Simulation summary

At the LAK on r²SCAN geometries level, an O atom (neighbours In at 2.07 Å (which has 4 O), Ga at 2.07 Å (5 O), Zn at 2.09 Å (4 O), Zn at 2.13 Å (3 O); 2.93 Å from the defect) at an O vacancy (charge +1; the missing O was bonded to 1 In and 2 Zn; nearest metals Zn at 1.7 Å, In at 2.2 Å, Zn at 2.3 Å, Zn at 3.7 Å and In at 4.0 Å) in underdense amorphous InGaZnO₄ of density 5.24 g/cm³ (remark: not checked against measurements; a learned potential made the glass; this form is never the stable one in HSE06) shows an isotropic ¹⁷O hyperfine coupling of -31.9 MHz, a principal ¹⁷O hyperfine value (smallest in size) of -23.5 MHz, a principal ¹⁷O hyperfine value (middle in size) of -23.8 MHz and a principal ¹⁷O hyperfine value (largest in size) of -48.3 MHz.